DFT results

| Formula | Space group | Case | Theory | Remark | Result |
|---|---|---|---|---|---|
| rock salt GaN with Lu on 8.33% of the cation sites | - | stress-free, one quasi-random Ga44Lu4N48 cell | HSE06 on r²SCAN+rVV10 geometries | not checked against measurements | VBM relative to wurtzite, aligned at the anions 0.39 eV; E_CBM − E_CBM(wurtzite), aligned at the anions -1.02 eV |
| Mn replacing Ni at the coincidence interface of NiAl(110) with O-terminated α-quartz SiO₂(0001) | - | 1 solute per 1.74 nm², 15:8 surface unit cell match, twist angle 30°, SiO₂ strain 2.9% and 0.8% | RPBE | the same calculation in r2SCAN missed its lab check; an idealized interface, with no sites tried inside the SiO2; the partner has distorted; the conductor would break within itself first; the fracture surfaces are metastable; the bare oxygen-rich face may have a lower form | Rice-Wang change in work of separation per solute atom, solute on the NiAl fracture surface (negative if embrittling) -0.32 eV |
| wolfram | Im3̄m | step edge parallel to [001] between (110) terraces, 1 ML high, unreconstructed | RPBE on rescaled PBEsol geometries | not checked against measurements; not resolved from the numerical error | step interaction parameter A (E_int/L = A/w² for step length L and terrace width w) -298 meV Å |
| D022 VNi₃ | - | - | DFT-r2SCAN | not checked against measurements | (ρ₀λ)_a, constant mean free path 12.4 ×10⁻¹⁶ Ω m²; product of bulk resistivity and electron mean free path for current along c, with constant mean free path 11.4 ×10⁻¹⁶ Ω m²; product of bulk resistivity and electron mean free path, averaged over current directions, with constant mean free path 12.0 ×10⁻¹⁶ Ω m² |
| nitrogen on the oxygen site with added hydrogen near the interface of a-Al₂O₃ on a-InGaZnO₄ | - | 2.5 angstroms inside the InGaZnO₄ (amorphous) from interface 1 | TASK | one site in one model; a metastable level in HSE06; the glass itself may hold the carrier; the passivant doesn't stay bonded at the defect; includes a wider rearrangement of the stack; its depth differs with its charge; the same calculation in HSE06 missed its lab check | thermodynamic transition level ε(+4/+3) relative to the valence band maximum of amorphous InGaZnO₄ 1.62 eV |
| amorphous InGaZnO4 (cooled at 3 K/ps) | - | O atom (bonded to 1 In, 1 Ga and 2 Zn at 1.89 to 2.19 Å), defect-free, quenched sample 7 | LAK on r²SCAN geometries | such values missed their lab check; a learned potential made the glass | electric quadrupole coupling constant C_Q of the O-17 nucleus 2.72 MHz |
| cubic Y2O3 | Ia-3 | interstitial N | r²SCAN with HSE06 band edges | a lower state may be missing; the guest may have taken a host atom's site; the host's gap may be too narrow | transition level (-/3-) above Ev 3.47 eV; transition level (-/3-) below Ec 2.18 eV |
| isolated neutral O–Ru atom pair | - | most stable electronic state found, E = 0 for the dissociated atoms | scalar-relativistic CCSD(T) | not checked against measurements | pair interaction energy at an interatomic distance of 0.3 Å 2740.6 eV; pair interaction energy at an interatomic distance of 0.35 Å 1860.7 eV; pair interaction energy at an interatomic distance of 0.4 Å 1313.6 eV; pair interaction energy at an interatomic distance of 0.45 Å 956.9 eV; pair interaction energy at an interatomic distance of 0.5 Å 709.2 eV; pair interaction energy at an interatomic distance of 0.6 Å 386.4 eV |
| cyclo[CH2CHCHCHCHCH] adsorbed on Si-terminated C54-TiSi2(111) | - | - | optB88-vdW//rev-vdW-DF2 | the same calculation in rev-vdW-DF2 missed its lab check | E_f (vs. CH₄(g), H₂(g)) 6.07 eV |
| amorphous Al₂O₃ surface with an OH density of 7.2 nm⁻² | - | reaction MoCl5 → MoCl4* + Cl* at a full inhibitor layer of 1,2,4-triazole (bound by triazole + OH* → C2H2N3* + H2O; 2.7 per nm²), cell footprint 1.11 nm², gas pressure set to 10 Pa | transition-state theory on r²SCAN+rVV10 | not checked against measurements; from a constrained structure, not a true saddle; one patch of a glass that a learned potential made; the slab has a lower form; the top may be a constrained point on the way into the layer; with estimated vibrations | log10 of the frequency factor for reaction of the adsorbed molecule in s⁻¹ at 400 °C 11.6; log10 of the first-order rate constant for reaction of the adsorbed species, in s⁻¹, at 400 °C 3.2 |
| 4H-carborundum | P6₃mc | vacancy-assisted diffusion of substitutional As on Si sites, path: the lowest for long-range travel within one plane, charge -2 | DFT-HSE06 | not checked against measurements | diffusion energy barrier 3.00 eV |
| wurtzite-phase Ga₀.₆₇Sc₀.₃₃N (0001) layer between two grounded Nb-terminated NbN (111) contacts | - | 8-cation-layer monodomain film, minority cations ordered in zigzag chains, sharp interfaces, NaCl-type NbN electrodes strained to the film lattice, layer index increasing in the direction of the polarization | r²SCAN+rVV10 | not checked against measurements; the electrode is strained by up to 6.2% | cation ⟨q_Bader⟩ in cation layer 7 1.68 e; cation ⟨q_Bader⟩ in cation layer 8 1.06 e |
| a-InZnO (In:Zn = 1:1) | - | In atom (bonded to 5 O; 3.24 Å from the defect) at interstitial H (charge -1; as H on metal; nearest metals In at 1.8 Å, Zn at 2.3 Å, Zn at 2.6 Å, Zn at 2.7 Å and In at 3.2 Å) | DFT-r2SCAN | such values missed their lab check, which had only other elements; a learned potential made the glass; usually not the lowest form at this charge | ¹¹⁵In quadrupolar coupling constant C_Q -166 MHz; electric field gradient asymmetry parameter 0.72 |
| elementary step SiHCl* → SiCl* + H* on the Si-terminated (011) surface of MnP-type RhSi (axes b < a < c) | - | - | optB88-vdW//rev-vdW-DF2 | not checked against measurements | energy of reaction with all species adsorbed separately 0.06 eV |
| gaseous TiCp2HMe | - | - | PBE0-D3(BJ) | - | total dipole moment 1.81 D; orbital energy of the HOMO -6.81 eV; calculated HOMO/LUMO gap, ΔEH-L 5.30 eV; zero-point vibrational correction 557.7 kJ mol⁻¹; S° at T = 298 K 441 J/(mol K); harmonic frequency of the mode with the highest IR intensity 1704 cm-1 |
| the Zr adatom on Si/Zr-terminated CuAl2-type Zr2Si(211) | - | ideal cut, lowest-energy termination | DFT-PBEsol | the same calculation in r2SCAN missed its lab check on pure metals' adatoms; uses lower magnetic states in which it wasn't relaxed; this ideal face wouldn't be stable in equilibrium | migration energy along [1̄11] 1.29 eV; total activation energy of diffusion (E_form + E_mig) in the [1̄11] direction, stoichiometric crystal at 300 °C 2.28 eV |
| P4mm KNbO₃(001) ferroelectric capacitor with NiO₂-terminated LaNiO₃(001) top and bottom electrodes in short circuit | - | 17 cation planes thick, ending in KO, cubic perovskite LaNiO3 strained to fit the film, abrupt single-domain model, planes counted from the interface that the polarization points away from | r²SCAN+rVV10 | not checked against measurements | cation ⟨q_Bader⟩ in cation layer 7 0.83 e; cation ⟨q_Bader⟩ in cation layer 8 2.86 e; cation ⟨q_Bader⟩ in cation layer 9 0.83 e; cation ⟨q_Bader⟩ in cation layer 10 2.86 e; cation ⟨q_Bader⟩ in cation layer 11 0.83 e; cation ⟨q_Bader⟩ in cation layer 12 2.86 e |
| reaction cyclo[C(CH2CH3)(Si)CHCHCHCH]* → (EtCp)* + Si* on Ni-terminated δ-Ni2Si(100) (axes b < a < c) | - | - | RPBE//rev-vdW-DF2 | - | energy barrier for the surface reaction from the adsorbed initial state 0.62 eV |
| a-InGaO (In:Ga = 1:2) | - | O atom (bonded to 1 In and 3 Ga at 1.95 to 2.15 Å), defect-free quenched configuration #1 | HSE06 on r²SCAN geometries | such values missed their lab check; a learned potential made the glass | electric quadrupole coupling constant C_Q of the O-17 nucleus -1.62 MHz |
| Br⁻ formation from gaseous HfOBr₂ by electron-induced ion-pair dissociation, leaving HfOBr⁺ | - | - | PBE0-D3(BJ)//ωB97X-D3(BJ) | not checked against measurements | thermochemical threshold Eth(0 K) 8.63 eV |
| aqueous conversion of [Co(OH)3(H2O)3] (octahedral, singlet) to [Co(OH)3(H2O)2] (trigonal bipyramidal, quintet) | - | any H2O consumed or released counted as liquid water | ωB97M-V/SMD//B3LYP-D4 with no outer waters | not checked against measurements | Gibbs energy change under standard-state conditions at 25 °C -3.0 kJ mol⁻¹ |
| V_O near the interface of orthorhombic Hf₀.₅Zr₀.₅O₂ with its (100) face on amorphous SiO₂ | - | 5.0 Å into the amorphous SiO2 from interface 1, total charge 0, reaction: Si-Si + a free H atom → Si• + H-Si, or a bridge of H | RPBE | one path at one site in one model; may include a change elsewhere in the stack; not checked against measurements | energy of the transition state relative to the neutral site alone and a free H atom 0.16 eV; energy of the final state relative to the neutral site alone and a free H atom -1.35 eV |
| Ru(0001) (clean surface) | - | reaction Ru(PhEt)(Et-chd) → Ru(PhEt)* + Et-chd* (Ru(PhEt)(Et-chd) = (1-ethyl-1,4-cyclohexadiene)(ethylbenzene)ruthenium) at a full inhibitor layer of (dimethylamino)trimethylsilane (bound by SiMe3(NMe2) → SiC5H14N* + ½ H2; 1.9 per nm²), less one molecule per cell,, simulation cell cross-section 1.57 nm² | optB88-vdW//r²SCAN+rVV10 | not checked against measurements; the inhibitors move aside, over an unknown barrier | ΔEr for forming the adsorbed products from the non-interacting reactants -1.82 eV |
| Cu-doped Σ5 (210)[001] symmetric tilt grain boundary in fcc Ir | - | 1.21 at/nm² of solute | DFT-PBEsol | the same calculation in r2SCAN missed its lab check | strongest-binding-site segregation energy, relative to the most stable site in bulk Ir (negative if bound) -0.20 eV |
| electron-impact dissociative attachment of TaH₂Cl₂ gas forming TaH₂Cl and Cl⁻ | - | - | ωB97M-V//ωB97X-D3(BJ) | not checked against measurements | thermochemical threshold Eth(0 K) 1.45 eV |
| single iridium adatom at a close-packed step of Mo(110) | - | - | transition-state theory on RPBE with r²SCAN+rVV10's prefactor | the same calculation in r2SCAN+rVV10 missed its lab check on barriers; the prefactor is assumed, and may be tenfold off | Γex per path for step descent at 25 °C 0.0019 s⁻¹; Γex per path for step descent at 100 °C 1.8 s⁻¹; Γex per path for step descent at 250 °C 4300 s⁻¹; Γex per path for step descent at 400 °C 330000 s⁻¹ |
| methylated a-SiO₂ (SiOCH model) with 2.8 Si-CH₃ and 1.4 OH per nm² | - | tricarbonyl(trimethylenemethane)ruthenium adsorbed on a full inhibitor layer of tris(dimethylamino)(methyl)silane (bound by SiMe(NMe2)3 + H* → SiC5H15N2* + C2H7N; 0.7 per nm²), cell footprint 1.45 nm², gas pressure set to 10 Pa | transition-state theory on optB88-vdW//r²SCAN+rVV10 | not checked against measurements; one patch of a glass that a learned potential made; the slab may have a lower form; with estimated vibrations | log10(θ) at adsorption-desorption equilibrium for the intact molecule, 250 °C, reactions ignored -7.0 |
| the reactant complex of the gas-phase protolysis AlF3 + CH3OH → Al(CH3O)F2 + HF | - | singlet | ωB97X-D3(BJ) | - | r_H–F (bond formed during the reaction) 2.76 angstrom; Mayer bond order of the H–F bond formed in the reaction 0.00 |
| amorphous TiO₂ surface with an OH density of 4.1 nm⁻² | - | reaction O-H* + Ru(chd)(CO)3 → O-Ru(CO)3(chd·H)* (Ru(chd)(CO)3 = tricarbonyl(1,3-cyclohexadiene)ruthenium), cell footprint 1.46 nm², gas pressure set to 10 Pa | transition-state theory on rev-vdW-DF2//r²SCAN+rVV10 | this method missed its lab check on sticking probabilities; one patch of a glass that a learned potential made; the product can fall back, so it assumes a further step that takes 1 s | log10(r_net / s⁻¹) per site at 150 °C, competing reactions neglected -7.3; log10(r_net / s⁻¹) per site at 250 °C, competing reactions neglected -8.9; log10(r_net / s⁻¹) per site at 350 °C, competing reactions neglected -9.9; log10(r_net / s⁻¹) per site at 450 °C, competing reactions neglected -10.7 |
| beta-trisilicon tetranitride | P6₃/m | substitutional Ta on the Si site (TaSi), using elemental reference phases for the atomic chemical potentials | r²SCAN with HSE06 band edges | not checked against measurements | energy of defect formation with the Fermi level at the gap centre 2.51 eV; most stable charge state with the Fermi level at midgap 1 e |
| TiN(100) (clean surface) | - | reaction butanal → C4H8O* (in which its C bonds to the surface's N), cell footprint 1.16 nm², gas pressure set to 10 Pa | transition-state theory on r²SCAN+rVV10 | this method missed its lab check on sticking probabilities; the path was followed in a higher electronic state; the product can fall back, so it assumes a further step that takes 1 s; with estimated vibrations | log10(r_net / s⁻¹) per site at 150 °C, competing reactions neglected -3.6; log10(r_net / s⁻¹) per site at 250 °C, competing reactions neglected -2.9; log10(r_net / s⁻¹) per site at 350 °C, competing reactions neglected -4.1; log10(r_net / s⁻¹) per site at 450 °C, competing reactions neglected -5.5 |
| an isolated pair of neutral Se and Rb atoms | - | lowest electronic state found, the interaction energy over the bare nuclei's repulsion | scalar-relativistic r²SCAN | not checked against measurements | screening function Φ(R = 1.3 Å) 0.00362; screening function Φ(R = 1.4 Å) 0.00263; screening function Φ(R = 1.5 Å) 0.00193; screening function Φ(R = 1.6 Å) 0.00141; screening function Φ(R = 1.8 Å) 0.000691; screening function Φ(R = 2 Å) 0.000247 |